Computed values

Within GFN1-xTB (tight binding), rhombohedral ordered AlP0.5As0.5 (space group R3m, rhombohedral) (uniaxially strained by -0.5% along [0001]) is found to have a volume per atom of 21.4 Å^3/atom. Within GGA-PBEsol, monoclinic Ir3Mn3La2Ge4 (space group P2/m, monoclinic) (+1.5% biaxial strain parallel to (001)) is found to have a total magnetic moment per atom of 0.58 μB per atom. SiGe5N8 (space group Pm) (+0.75% shear strain between [010] and [001]) was studied in GGA-PBE, where its strain energy per atom equals 0.191 meV/atom and its shearing stress (τ) equals 0.521 GPa. rhombohedral BiSbTe3 (space group R3m, rhombohedral) (R3m ordering, 50% unlike pairs) was studied in PBE+D3(BJ), where its E_f equals -0.18 eV/atom. ZrZn3 (space group Fm-3m) was studied in GGA-PBE, where its E_f equals -0.15 eV/atom. cubic perovskite TiCaO3 was studied in GGA-PBE, where its mass per unit volume equals 3.848 g/cm3, its mean nearest-neighbour distance equals 2.104 angstrom, its lattice constant a equals 3.886 angstrom and its average of the 6 shortest interatomic distances from the Ti site equals 1.943 angstrom. In the lab, it shows a = 3.897 Å (cubic perovskite). In the lab, TiCaO3 (perovskite, orthorhombic Pbnm, Pnma) shows a density of 4.044 g/cm³ (from unit cell). NbWS3Te (space group P3m1) (-3% biaxial strain in the (0001) plane) was studied in DFT-LDA, where its mean density of states in a window of roughly ±0.2 eV centred on E_F equals 0.340 states/eV per atom. orthorhombic SnGeSi4 (space group Imm2, orthorhombic) (+1% biaxial strain parallel to (001)) was studied in PET-MAD-S 1.6 (machine-learned potential), where its strain energy per atom equals 1.712 meV/atom and its mean in-plane stress (negative in compression) equals 1.186 GPa. tetragonal WZrC2 (space group P4/mmm, tetragonal) was studied in DFT-LDA, where its bulk modulus K equals 323 GPa. Within r²SCAN, Hf3Si3N8 (space group Imm2) (at 16 GPa) is found to have a lattice constant a of 5.610 angstrom, a lattice constant b of 6.066 angstrom, a unit-cell edge length c of 8.571 angstrom, a mass per unit volume of 8.331 g/cm3, a mean nearest-neighbour distance of 1.838 angstrom and a minimum first-shell coordination distance d_min of Hf of 1.993 angstrom. NbMo (space group Cmmm) was studied in CHGNet 0.3.0 (machine-learned potential), where its volume per atom equals 17.0 Å^3/atom. auricupride (Cu3Au) (uniaxially strained by +1% along [001]) was studied in AM05, where its mean density of states in a window of roughly ±0.2 eV centred on E_F equals 0.289 states/eV per atom, its average band velocity magnitude at E_F equals 8.796 10⁵ m/s, its strain energy per atom equals 0.133 meV/atom and its uniaxial stress (tension positive) equals 0.733 GPa. trigonal ordered AlSe0.75S0.25 (space group P3m1, trigonal) was studied in PET-OMAD-S+D3(BJ) (machine-learned potential), where its frequency of the lowest Γ-point optical mode (negative values denote imaginary frequencies) equals 20.96 cm-1. A 2D slab of ZrSe2 was studied in optB88-vdW, where its mean 2D Young's modulus equals 64.32 N/m. Within PET-OMat-S (machine-learned potential), monoclinic ordered Nb0.8Ta0.2N (space group C2/m, monoclinic) (remark: without LO-TO splitting) is found to have a maximum zone-center phonon frequency (no LO-TO splitting) of 643 cm-1. Within PBE+D4, hexagonal LiMg7 (space group P-6m2, hexagonal) (-1.5% biaxial strain in (0001), no Poisson relaxation) is found to have a mean density of states in a window of roughly ±0.2 eV centred on E_F of 0.385 states/eV per atom, a strain energy per atom of 2.918 meV/atom and a mean in-plane stress (negative in compression) of -1.427 GPa.